1. CdPdAu6 in I4/mmm, at 4 GPa: r2SCAN ΔV/V -2.493 %
2. Nb4Ti in C2/m: SG4 density of states N(E) averaged over approximately E_F ± 0.2 eV 1.501 states/eV per atom